Relaxed structures from a DFT study of an O vacancy near the interface of HfO2/SiO2 on Si(110)

They can include metastable forms and reference structures, such as a clean host or a free molecule. Learned potentials proposed many of the starting structures, and made any amorphous part.

A periodic cell (H4Hf34O129Si122), relaxed in r2SCAN:
289
Lattice="10.8885 0 0 0 11.549 0 -0.6497 0.8591 35.8661" pbc="T T T"
Si 2.342 5.86 0.164
Si 7.966 6.016 0.248
Si 2.499 9.877 0.237
Si 6.707 3.973 0.332
Si 1.13 7.923 0.309
Si 6.642 7.985 0.266
Si 7.836 10.046 0.339
Si 2.526 2.149 0.45
Si 6.434 0.39 0.522
Si 8.047 2.055 0.504
Si 1.04 3.952 0.529
Si 1.179 0.233 0.562
Si 3.857 5.975 2.084
Si 5.234 7.923 2.194
Si 3.817 9.818 2.23
Si 5.291 4.083 2.263
Si 9.267 5.997 2.26
Si 10.66 7.932 2.273
Si 9.262 9.869 2.272
Si 5.11 0.225 2.4
Si 9.37 2.112 2.416
Si 3.859 2.199 2.372
Si 10.626 4.071 2.439
Si 10.704 0.185 2.462
Si 2.516 6.005 4.118
Si 6.56 0.207 4.245
Si 6.583 4.089 4.224
Si 7.93 6.016 4.201
Si 1.111 7.911 4.207
Si 6.538 7.913 4.178
Si 2.491 9.815 4.209
Si 7.916 9.829 4.212
Si 1.167 0.205 4.335
Si 7.911 2.136 4.256
Si 2.464 2.179 4.27
Si 1.126 4.111 4.309
Si 5.202 4.083 6.133
Si 3.833 6.004 6.104
Si 9.264 6.016 6.143
Si 5.197 7.919 6.122
Si 10.655 7.917 6.145
Si 3.848 9.84 6.147
Si 5.192 0.226 6.151
Si 10.631 0.215 6.2
Si 3.839 2.161 6.172
Si 9.279 2.153 6.188
Si 10.631 4.096 6.22
Si 9.27 9.833 6.153
Si 1.123 0.216 8.095
Si 6.534 0.232 8.075
Si 2.463 2.159 8.094
Si 7.91 2.154 8.117
Si 1.105 4.09 8.147
Si 6.539 4.076 8.069
Si 2.488 5.992 8.074
Si 7.885 6.017 8.052
Si 1.138 7.932 8.058
Si 6.505 7.925 8.076
Si 7.883 9.84 8.075
Si 2.491 9.854 8.091
Si 9.284 6.058 9.932
Si 3.77 2.152 10.049
Si 9.326 2.166 10.029
Si 5.189 4.038 10
Si 5.116 7.925 10
Si 10.658 7.956 9.959
Si 9.25 9.842 9.997
Si 5.166 11.783 9.988
Si 10.606 11.757 9.971
Si 10.615 4.132 10.077
Si 3.804 5.961 10.056
Si 3.785 9.87 10.082
Si 6.744 4.045 11.779
Si 7.889 6.054 11.787
Si 6.601 11.81 11.838
Si 2.268 2.22 11.917
Si 1.126 7.912 11.876
Si 6.464 7.933 11.907
Si 7.88 9.821 11.925
Si 1.027 11.773 11.93
Si 8.047 2.085 11.991
Si 2.439 5.987 12.016
Si 0.925 4.118 12.119
Si 2.422 9.883 12.066
Si 5.285 4.202 13.502
Si 5.126 0.529 13.586
Si 3.784 2.415 13.617
Si 10.344 11.628 13.632
Si 10.631 7.673 13.719
Si 9.068 5.945 13.772
Si 3.936 6.074 13.856
Si 5.135 8.133 13.871
Si 9.291 9.568 13.855
Si 3.927 10.134 13.913
Si 10.38 4.04 14.13
Si 9.13 1.966 14.206
H 5.853 0.81 14.823
H 8.131 6.19 14.904
O 5.613 4.035 15.144
O 0.617 7.494 15.111
O 3.292 2.799 15.167
O 6.089 8.394 15.174
O 3.424 5.469 15.322
O 8.564 9.231 15.274
O 8.123 1.596 15.442
O 3.575 10.475 15.493
O 0.255 4.346 15.563
Si 4.115 4.06 15.864
Si 7.129 9.28 16.046
O 0.514 9.976 16.01
O 6.797 10.867 16.091
Si 1.004 8.441 16.349
O 2.607 8.395 16.597
Si 7.557 0.641 16.675
O 0.683 0.987 16.977
Si 3.266 9.854 16.959
Si -0.096 4.529 17.134
O 9.428 5.387 17.324
O 4.175 3.958 17.437
Si 0.589 10.932 17.411
O 7.165 8.611 17.478
O 6.482 1.461 17.569
O 8.768 11.721 17.605
O 0.297 8.04 17.733
O 10.535 3.114 17.839
O 2.191 10.708 17.784
O 1.093 5.24 17.962
O 4.515 9.739 17.978
Si 0.664 1.95 18.283
Si 8.712 5.851 18.688
O 7.129 6.014 18.688
O 2.104 2.397 18.904
Si 6.613 1.85 19.15
O 9.146 7.413 19.067
O 7.356 3.256 19.294
Si -0.202 7.977 19.258
Hf 9.512 11.109 19.348
Hf 3.79 3.721 19.352
Hf 6.986 8.106 19.352
O 0.06 1.176 19.634
Si 1.302 5.424 19.585
O 4.792 7.773 19.644
Si 4.401 9.377 19.575
O 5.107 2.062 19.807
O 2.88 5.494 19.811
O 8.145 9.676 19.869
O 7.414 0.706 19.977
O 0.642 6.842 20.033
O 9.091 5.066 20.063
O -0.194 9.345 20.104
O 3.053 9.859 20.249
O 0.628 4.23 20.448
O 5.754 9.864 20.352
O 5.118 4.837 20.522
Hf 7.091 4.62 20.705
O 6.815 6.792 21.048
Hf 1.711 1.542 21.056
O 3.12 2.976 21.141
Hf 4.58 6.66 21.442
Hf 7.187 10.857 21.49
O 9.268 11.31 21.46
O 3.259 12.066 21.824
Hf 10.178 4.699 21.899
Hf 4.699 2.076 21.984
O 6.488 3.069 22.024
O 3.149 7.959 22.044
O 0.848 11.233 21.992
O 9.647 7.413 22.121
Hf 10.101 9.414 22.21
Hf 2.559 10.024 22.176
O 8.149 5.046 22.525
O 5.741 11.896 22.517
O 7.916 9.238 22.571
O 9.548 2.92 22.685
O 1.1 2.186 22.817
O 3.477 5.573 22.805
Hf 7.832 7.154 22.839
O 0.637 5.534 22.96
O 1.026 8.792 22.993
O 5.686 7.399 23.123
Hf 10.225 0.879 23.169
Hf 1.862 6.983 23.454
O 8.275 0.966 23.721
O 3.831 2.883 23.724
Hf 7.676 2.923 23.693
O 3.87 10.008 23.757
O 9.881 10.512 23.877
O 6.046 4.683 24.431
Hf 4.078 4.802 24.52
Hf 5.073 11.643 24.525
Hf 4.945 8.472 24.633
O 6.364 10.087 24.637
O 6.12 1.852 24.715
Hf 1.984 2.272 24.72
O 8.395 6.74 24.777
O 3.385 7.124 24.862
O 0.253 1.143 24.982
O 3.22 0.738 25.229
O 2.138 4.252 25.266
O 0.727 6.775 25.371
Hf 8.359 10.488 25.362
O 8.013 3.492 25.624
Hf 7.208 5.424 26.004
O 5.921 7.065 26.011
O 9.829 9.216 25.994
Hf 9.858 7.33 26.137
O 8.908 12.015 26.409
O 3.946 5.394 26.646
O 4.569 9.228 26.607
O 5.371 11.79 26.604
Hf 6.499 2.309 26.683
Hf 1.807 5.648 26.787
O 1.66 2.013 26.863
O 7.459 9.766 27.046
Hf -0.061 12.046 26.997
O 4.446 2.536 27.146
O 8.631 6.112 27.336
O 1.774 10.815 27.348
Hf 3.315 0.755 27.365
O 6.278 4.245 27.372
Hf 4.503 7.324 27.456
O 0.19 4.655 27.564
O 2.486 7.528 27.616
Hf 5.826 10.18 27.898
O -0.097 7.409 28.012
Hf 1.153 9.029 28.252
O -0.398 1.734 28.434
Hf 4.453 4.147 28.385
O 6.842 1.681 28.501
O 2.508 4.514 28.459
O -0.475 10.443 28.456
Hf 1.079 3.013 28.666
O 5.415 8.484 28.938
Hf 9.812 5.649 28.974
O 4.944 6.03 29.018
O 4.351 11.408 28.982
O 2.659 1.784 29.242
O 8.024 11.281 29.583
O 8.278 4.611 29.726
Si 9.489 10.612 29.782
Si 7.32 1.156 29.936
O 0.221 4.287 30.128
O 1.741 8.973 30.081
O 4.692 3.258 30.296
O 9.151 9.14 30.262
Hf 4.116 1.099 30.557
O 8.366 2.167 30.619
O 9.78 6.725 30.649
Hf 5.375 7.189 30.621
O 6.048 0.898 30.895
O -0.53 11.444 30.862
Si 8.18 3.719 31.06
O 7.241 7.469 31.063
Si 8.795 7.875 31.175
O 3.994 8.359 31.362
Si 2.402 8.465 31.485
O 0.416 2.268 31.665
Si 0.055 3.857 31.698
Si 5.191 4.015 31.69
O 4.831 5.563 31.696
O 6.789 3.86 31.868
O 1.78 7.023 31.897
Si -0.262 0.854 32.116
O 9.394 4.058 32.108
O 3.263 11.765 32.107
O 1.086 4.639 32.672
O 9.019 8.36 32.711
O 2.02 9.473 32.684
O 4.405 3.093 32.803
O 9.244 1.084 32.928
Si 2.258 11.008 33.122
O 0.809 11.718 33.103
Si 1.261 6.184 33.163
O -0.204 6.621 33.672
Si 9.556 7.695 34.055
Si 4.302 3.065 34.424
Si 8.91 1.147 34.494
O 2.238 6.405 34.47
O 2.716 10.958 34.699
O 8.087 2.489 34.911
O 2.757 3.078 34.913
O 5.055 4.417 34.943
O 8.37 6.926 34.852
O 8.12 11.331 34.905
O 4.974 1.698 35.003
H 5.074 8.825 34.953
O 10.215 8.848 34.987
O -0.569 1.258 35.243
H -0.569 4.635 35.269

A periodic cell (H4Hf34O129Si122, charge -1, net moment 1 μB), relaxed in r2SCAN:
289
Lattice="10.8885 0 0 0 11.549 0 -0.6497 0.8591 35.8661" pbc="T T T"
Si 2.416 5.858 0.171
Si 2.565 9.869 0.245
Si 8.034 6.004 0.289
Si 1.191 7.916 0.317
Si 6.731 7.983 0.276
Si 6.773 3.967 0.356
Si 7.926 10.046 0.354
Si 6.515 0.384 0.531
Si 2.605 2.14 0.48
Si 8.119 2.057 0.531
Si 1.123 3.945 0.544
Si 1.249 0.23 0.574
Si 3.943 5.97 2.087
Si 5.321 7.918 2.197
Si 3.901 9.809 2.213
Si 5.37 4.074 2.285
Si 9.351 5.983 2.285
Si 10.741 7.921 2.287
Si 9.347 9.861 2.287
Si 5.199 0.211 2.409
Si 9.451 2.104 2.434
Si 3.947 2.184 2.389
Si 10.786 0.177 2.474
Si 10.713 4.061 2.455
Si 2.616 5.994 4.128
Si 6.676 4.077 4.245
Si 8.023 6.004 4.227
Si 1.21 7.899 4.216
Si 6.631 7.903 4.184
Si 2.593 9.8 4.198
Si 8.012 9.817 4.234
Si 1.265 0.187 4.341
Si 6.652 0.193 4.263
Si 8.004 2.124 4.28
Si 2.562 2.161 4.288
Si 1.228 4.096 4.319
Si 3.94 5.988 6.114
Si 5.301 7.907 6.128
Si 3.94 9.82 6.139
Si 5.296 0.201 6.177
Si 10.749 0.197 6.221
Si 3.947 2.139 6.184
Si 9.39 2.133 6.204
Si 5.307 4.064 6.163
Si 10.742 4.076 6.234
Si 9.379 5.998 6.158
Si 10.766 7.904 6.165
Si 9.38 9.819 6.173
Si 6.648 0.207 8.103
Si 2.583 2.135 8.108
Si 8.037 2.126 8.143
Si 6.668 4.051 8.093
Si 2.602 5.978 8.085
Si 8.009 5.993 8.068
Si 1.252 7.92 8.079
Si 6.633 7.903 8.068
Si 2.618 9.835 8.085
Si 8.006 9.822 8.104
Si 1.24 11.739 8.121
Si 1.229 4.067 8.159
Si 9.42 6.019 9.944
Si 3.914 2.136 10.049
Si 5.327 4.027 10.034
Si -0.113 7.929 9.993
Si 5.253 7.908 9.981
Si 9.375 9.826 10.033
Si -0.122 11.72 10.032
Si 5.284 11.751 10.019
Si 9.46 2.123 10.054
Si -0.144 4.09 10.091
Si 3.942 5.941 10.05
Si 3.907 9.837 10.069
Si 6.881 4.024 11.83
Si 8.054 6.032 11.819
Si 2.398 2.159 11.883
Si 1.271 7.88 11.897
Si 6.642 7.915 11.858
Si 6.708 11.8 11.881
Si 8.172 2.073 12.018
Si 2.566 5.949 11.995
Si 8.024 9.828 11.985
Si 1.213 11.688 11.957
Si 1.07 4.074 12.132
Si 2.617 9.801 12.082
Si 5.398 4.145 13.546
Si 3.859 2.418 13.606
Si 5.403 0.739 13.745
Si 4.064 5.998 13.815
Si 9.273 5.982 13.796
Si -0.09 7.761 13.769
Si 5.313 7.975 13.778
Si 9.495 9.677 13.859
Si -0.042 11.647 13.93
Si 9.347 1.904 14.139
Si 10.501 4.011 14.14
Si 3.792 9.621 14.178
O 4.704 10.972 14.348
H 6.285 1.362 14.746
H 8.313 6.181 14.919
O 6.363 8.335 15
O 3.282 2.818 15.143
O 5.641 3.999 15.226
O 0.755 7.703 15.206
O 3.486 5.494 15.313
O 8.772 9.289 15.304
O 8.414 1.569 15.485
O 0.305 4.27 15.651
Si 4.109 4.063 15.85
Si 7.276 9.284 15.918
O 6.913 10.873 15.988
Si 1.098 11.398 15.986
O 2.663 11.192 16.389
O 0.351 10.039 16.498
Si 7.674 0.629 16.599
Si 0.914 8.524 16.577
Si 3.481 9.762 16.569
O 0.632 1.067 16.925
O 2.45 8.572 17.061
Si -0.102 4.462 17.19
O 4.069 3.95 17.443
O 9.421 5.33 17.369
O 7.158 8.618 17.378
O 6.576 1.44 17.505
O 8.805 11.626 17.633
O 0.046 7.875 17.75
O 4.399 9.973 17.949
O 10.473 3.08 17.963
O 1.074 5.193 18.042
Si 0.557 1.846 18.305
O 7.051 5.909 18.61
Si 8.64 5.756 18.693
O 1.985 2.279 18.968
Si 6.542 1.814 19.086
O 8.979 7.332 19.142
Hf 6.848 7.959 19.163
O 7.318 3.188 19.335
Hf 3.658 3.703 19.33
Si 10.5 7.948 19.275
Si 4.192 9.526 19.503
Hf 9.174 11.114 19.47
O -0.042 0.954 19.569
Si 1.235 5.481 19.646
O 4.754 7.938 19.597
O 5.026 2.057 19.733
O 7.304 0.629 19.94
O 2.822 5.564 19.882
O 7.773 9.61 19.887
O 10.419 9.406 19.978
O 8.992 5.002 20.089
O 0.532 6.89 20.083
O 2.722 9.806 20.087
O 0.573 4.272 20.497
O 5.02 4.783 20.475
O 5.253 10.186 20.55
Hf 6.988 4.563 20.721
Hf 1.601 1.48 21.038
O 6.673 6.73 20.994
O 2.999 2.955 21.126
Hf 4.45 6.648 21.348
Hf 6.899 10.765 21.518
O 9.04 11.301 21.513
O 3.165 12.029 21.747
Hf 10.079 4.663 21.914
Hf 4.588 2.089 21.952
O 6.381 3.058 22.044
O 3.053 7.963 21.977
O 0.712 11.21 21.972
O 9.51 7.453 22.089
Hf 2.466 9.999 22.084
Hf 9.967 9.433 22.215
O 8.055 5.032 22.527
O 7.753 9.227 22.578
O 5.649 11.982 22.593
O 9.435 2.879 22.673
O 1.007 2.159 22.813
O 3.394 5.584 22.768
Hf 7.695 7.141 22.798
O 0.924 8.786 22.921
O 0.509 5.553 22.975
O 5.567 7.417 23.071
Hf 10.129 0.878 23.209
Hf 1.768 6.99 23.422
O 3.749 2.882 23.703
Hf 7.57 2.914 23.732
O 3.776 10.021 23.707
O 8.229 0.985 23.886
O 9.774 10.492 23.879
O 5.964 4.69 24.427
Hf 3.997 4.826 24.496
Hf 4.961 11.673 24.548
Hf 4.851 8.496 24.592
O 6.264 10.122 24.636
Hf 1.896 2.287 24.716
O 8.307 6.751 24.742
O 6.035 1.875 24.768
O 3.301 7.131 24.815
O 0.176 1.14 24.995
O 3.118 0.76 25.236
O 2.063 4.272 25.24
O 0.657 6.809 25.346
Hf 8.261 10.547 25.388
O 7.94 3.525 25.632
Hf 7.13 5.455 25.995
O 5.842 7.09 25.979
O 9.706 9.233 25.994
Hf 9.776 7.351 26.106
O 8.856 12.034 26.475
O 3.875 5.413 26.622
O 4.479 9.241 26.583
O 5.257 11.814 26.617
Hf 6.429 2.345 26.717
Hf 1.733 5.672 26.769
O 1.585 2.049 26.866
Hf -0.123 12.069 27.032
O 7.36 9.831 27.059
O 4.384 2.568 27.163
O 8.561 6.142 27.315
Hf 3.24 0.796 27.388
O 6.212 4.28 27.385
Hf 4.435 7.339 27.437
O 1.722 10.839 27.359
O 0.126 4.673 27.546
O 2.42 7.542 27.586
Hf 5.709 10.202 27.893
O -0.156 7.429 27.978
Hf 1.1 9.042 28.247
Hf 4.38 4.18 28.402
O 2.442 4.558 28.45
O 6.801 1.665 28.506
O -0.446 1.76 28.468
O 10.37 10.457 28.463
Hf 1.022 3.047 28.683
O 5.339 8.499 28.917
Hf 9.758 5.681 28.961
O 4.88 6.06 29.008
O 4.283 11.439 28.995
O 2.62 1.837 29.243
O 8.016 11.3 29.63
O 8.242 4.625 29.71
Si 9.48 10.639 29.815
Si 7.295 1.168 29.949
O 0.185 4.35 30.112
O 1.718 8.968 30.058
O 4.665 3.298 30.301
O 9.174 9.17 30.313
Hf 4.091 1.143 30.57
O 8.332 2.193 30.618
O 9.73 6.744 30.635
Hf 5.342 7.217 30.617
O 6.017 0.918 30.899
O -0.509 11.479 30.858
O 7.207 7.53 31.036
Si 8.163 3.746 31.057
Si 8.769 7.899 31.199
O 3.977 8.402 31.35
Si 2.382 8.484 31.474
O 0.413 2.31 31.6
Si 0.046 3.898 31.683
Si 5.177 4.045 31.704
O 4.81 5.593 31.692
O 6.777 3.906 31.864
O 1.792 7.031 31.88
Si -0.241 0.899 32.108
O 9.384 4.087 32.093
O 3.275 11.768 32.092
O 1.104 4.651 32.643
O 1.979 9.503 32.65
O 8.991 8.339 32.741
O 4.423 3.103 32.812
O 9.279 1.131 32.931
Si 2.265 11.023 33.118
O 0.845 11.781 33.081
Si 1.288 6.192 33.159
O -0.184 6.62 33.636
Si 9.589 7.686 34.075
Si 4.368 3.062 34.447
O 2.274 6.411 34.448
Si 8.983 1.167 34.514
O 2.745 10.951 34.673
O 8.163 2.508 34.93
O 2.825 3.071 34.929
O 5.134 4.413 34.943
O 8.434 6.896 34.882
H 5.181 8.817 34.948
O 8.206 11.342 34.912
O 5.057 1.695 34.998
O -0.607 8.839 34.976
O -0.48 1.272 35.228
H -0.469 4.627 35.268

A periodic cell (H4Hf34O129Si122, charge -2), relaxed in r2SCAN:
289
Lattice="10.8885 0 0 0 11.549 0 -0.6497 0.8591 35.8661" pbc="T T T"
Si 2.427 5.865 0.178
Si 8.038 6.006 0.293
Si 1.196 7.921 0.324
Si 6.741 7.989 0.273
Si 2.574 9.874 0.252
Si 6.776 3.972 0.35
Si 7.939 10.051 0.361
Si 6.522 0.382 0.532
Si 2.615 2.142 0.483
Si 8.123 2.062 0.533
Si 1.134 3.95 0.545
Si 1.254 0.234 0.575
Si 3.955 5.978 2.084
Si 5.328 7.928 2.191
Si 3.909 9.818 2.204
Si 5.375 4.081 2.279
Si 9.355 5.986 2.287
Si 10.743 7.927 2.286
Si 9.355 9.865 2.291
Si 5.207 0.217 2.408
Si 9.453 2.105 2.437
Si 3.957 2.189 2.389
Si 10.786 0.18 2.469
Si 10.718 4.063 2.452
Si 2.631 5.996 4.13
Si 6.677 4.084 4.247
Si 8.026 6.012 4.232
Si 1.215 7.898 4.213
Si 6.629 7.91 4.186
Si 2.6 9.794 4.191
Si 8.011 9.823 4.236
Si 1.273 0.187 4.335
Si 6.653 0.204 4.268
Si 8.008 2.132 4.284
Si 2.57 2.164 4.286
Si 1.236 4.1 4.314
Si 3.942 5.992 6.117
Si 5.301 7.91 6.13
Si 3.94 9.821 6.146
Si 5.295 0.199 6.185
Si 10.756 0.201 6.22
Si 3.953 2.142 6.182
Si 9.402 2.141 6.199
Si 5.309 4.069 6.163
Si 10.749 4.084 6.229
Si 9.387 6.002 6.16
Si 10.771 7.909 6.159
Si 9.387 9.824 6.173
Si 1.244 0.194 8.121
Si 6.649 0.207 8.107
Si 2.589 2.137 8.108
Si 8.043 2.126 8.141
Si 6.671 4.055 8.096
Si 2.609 5.985 8.089
Si 8.012 5.992 8.07
Si 1.257 7.929 8.076
Si 6.636 7.907 8.07
Si 2.628 9.844 8.09
Si 8.013 9.826 8.103
Si 1.236 4.073 8.157
Si 9.427 6.019 9.943
Si 5.325 4.028 10.038
Si -0.107 7.928 9.99
Si 5.259 7.905 9.985
Si 9.387 9.828 10.027
Si -0.113 11.722 10.032
Si 5.287 11.754 10.018
Si 3.915 2.139 10.054
Si 9.465 2.123 10.056
Si -0.139 4.086 10.089
Si 3.944 5.941 10.062
Si 3.918 9.836 10.066
Si 6.882 4.026 11.827
Si 8.057 6.034 11.818
Si 2.402 2.16 11.889
Si 1.269 7.871 11.896
Si 6.648 7.918 11.864
Si 6.714 11.801 11.884
Si 8.175 2.077 12.017
Si 2.57 5.948 12.002
Si 8.026 9.83 11.979
Si 1.22 11.685 11.965
Si 1.07 4.07 12.13
Si 2.611 9.784 12.088
Si 5.405 4.16 13.548
Si 3.867 2.431 13.609
Si 5.411 0.749 13.741
Si 4.058 6.007 13.817
Si 9.276 5.972 13.795
Si -0.093 7.753 13.763
Si 5.314 7.977 13.778
Si 9.493 9.667 13.85
Si -0.044 11.631 13.933
Si 9.349 1.898 14.133
Si 10.505 4.001 14.13
Si 3.797 9.631 14.173
O 4.692 10.992 14.348
H 6.283 1.363 14.758
H 8.318 6.168 14.923
O 6.344 8.322 15.028
O 3.298 2.823 15.159
O 5.658 4.012 15.235
O 0.743 7.7 15.213
O 3.499 5.506 15.332
O 8.766 9.285 15.3
O 8.421 1.568 15.492
O 0.306 4.261 15.654
Si 4.125 4.073 15.849
Si 7.275 9.279 15.915
O 6.906 10.866 16
Si 1.088 11.387 15.984
O 2.649 11.187 16.415
O 0.341 10.035 16.527
Si 7.669 0.628 16.591
Si 0.909 8.52 16.578
Si 3.471 9.758 16.559
O 0.626 1.062 16.926
O 2.447 8.567 17.062
Si -0.1 4.456 17.186
O 4.086 3.957 17.45
O 9.424 5.328 17.376
O 7.171 8.621 17.386
O 6.574 1.438 17.507
O 8.794 11.623 17.64
O 0.056 7.861 17.761
O 4.403 9.96 17.939
O 10.472 3.079 17.973
O 1.075 5.182 18.049
Si 0.555 1.842 18.3
O 7.052 5.904 18.619
Si 8.642 5.754 18.695
O 1.985 2.276 18.968
Si 6.541 1.81 19.084
O 8.978 7.33 19.149
Hf 6.85 7.96 19.159
O 7.317 3.184 19.34
Hf 3.655 3.7 19.321
Si 10.502 7.942 19.279
Si 4.192 9.521 19.491
Hf 9.178 11.112 19.465
O -0.041 0.953 19.571
Si 1.232 5.473 19.65
O 4.752 7.932 19.597
O 5.025 2.054 19.735
O 7.304 0.628 19.944
O 2.819 5.562 19.889
O 7.778 9.606 19.896
O 10.421 9.4 19.985
O 8.991 4.999 20.093
O 0.523 6.878 20.095
O 2.724 9.803 20.083
O 0.573 4.264 20.506
O 5.016 4.778 20.476
O 5.255 10.182 20.54
Hf 6.985 4.562 20.718
Hf 1.598 1.484 21.034
O 6.667 6.726 20.998
O 2.997 2.954 21.128
Hf 4.445 6.644 21.339
Hf 6.897 10.762 21.511
O 9.04 11.299 21.514
O 3.162 12.027 21.741
Hf 4.586 2.086 21.945
Hf 10.075 4.665 21.915
O 6.378 3.056 22.044
O 3.048 7.96 21.975
O 0.711 11.21 21.971
O 9.504 7.45 22.093
Hf 2.462 9.998 22.076
Hf 9.96 9.43 22.213
O 8.049 5.029 22.529
O 7.751 9.227 22.586
O 5.645 11.978 22.589
O 9.434 2.879 22.674
O 1.004 2.157 22.813
O 3.389 5.583 22.77
Hf 7.686 7.14 22.798
O 0.92 8.785 22.917
O 0.505 5.553 22.978
O 5.561 7.419 23.072
Hf 10.127 0.876 23.203
Hf 1.765 6.99 23.419
O 3.744 2.879 23.703
Hf 7.567 2.914 23.728
O 3.769 10.022 23.702
O 8.225 0.984 23.882
O 9.776 10.493 23.879
O 5.957 4.689 24.426
Hf 3.989 4.821 24.493
Hf 4.955 11.673 24.544
Hf 4.844 8.497 24.589
O 6.256 10.123 24.634
Hf 1.891 2.284 24.716
O 8.3 6.745 24.74
O 6.031 1.873 24.762
O 3.293 7.138 24.815
O 0.171 1.139 24.993
O 3.113 0.757 25.236
O 2.055 4.269 25.238
O 0.652 6.807 25.344
Hf 8.255 10.546 25.379
O 7.933 3.525 25.63
Hf 7.121 5.455 25.994
O 5.835 7.091 25.977
O 9.694 9.226 25.986
Hf 9.769 7.345 26.104
O 8.851 12.03 26.469
O 3.867 5.414 26.618
O 4.471 9.244 26.582
O 5.254 11.817 26.615
Hf 6.418 2.346 26.712
Hf 1.726 5.669 26.767
O 1.579 2.048 26.867
Hf -0.128 12.069 27.029
O 7.353 9.83 27.051
O 4.375 2.57 27.157
O 8.552 6.14 27.312
Hf 3.235 0.796 27.389
O 6.203 4.281 27.382
Hf 4.427 7.34 27.434
O 1.715 10.84 27.357
O 0.12 4.672 27.543
O 2.412 7.541 27.582
Hf 5.706 10.202 27.893
O -0.165 7.428 27.973
Hf 1.091 9.041 28.244
Hf 4.374 4.179 28.403
O 2.435 4.554 28.446
O 6.796 1.677 28.502
O -0.456 1.763 28.46
O 10.36 10.455 28.455
Hf 1.014 3.045 28.69
O 5.338 8.497 28.911
Hf 9.75 5.681 28.962
O 4.869 6.061 29.004
O 4.28 11.441 28.992
O 2.613 1.835 29.241
O 8.001 11.299 29.609
O 8.237 4.62 29.705
Si 9.466 10.64 29.807
Si 7.288 1.169 29.942
O 1.71 8.963 30.05
O 0.18 4.359 30.108
O 4.66 3.298 30.296
O 9.157 9.173 30.307
Hf 4.086 1.144 30.575
O 8.329 2.19 30.611
O 9.717 6.75 30.627
Hf 5.334 7.213 30.618
O -0.528 11.487 30.844
O 6.013 0.917 30.893
O 7.199 7.531 31.034
Si 8.159 3.743 31.054
Si 8.76 7.904 31.203
O 3.969 8.403 31.337
Si 2.373 8.477 31.469
O 0.405 2.312 31.574
Si 0.043 3.9 31.68
Si 5.171 4.04 31.706
O 4.806 5.589 31.686
O 6.772 3.903 31.856
O 1.79 7.021 31.865
Si -0.251 0.903 32.098
O 9.38 4.088 32.085
O 3.272 11.753 32.078
O 1.105 4.648 32.635
O 1.966 9.498 32.637
O 8.985 8.345 32.74
O 4.418 3.091 32.803
O 9.277 1.14 32.927
Si 2.259 11.016 33.114
O 0.844 11.781 33.053
Si 1.282 6.192 33.156
O -0.199 6.617 33.601
Si 9.592 7.689 34.074
Si 4.375 3.057 34.449
O 2.265 6.422 34.437
Si 8.996 1.174 34.52
O 2.737 10.949 34.66
O 8.177 2.515 34.93
O 2.83 3.072 34.922
O 5.149 4.411 34.921
O 8.439 6.902 34.88
H 5.207 8.821 34.932
O 8.224 11.349 34.915
O 5.068 1.692 34.988
O -0.582 8.838 34.957
O -0.452 1.282 35.203
H -0.445 4.636 35.258
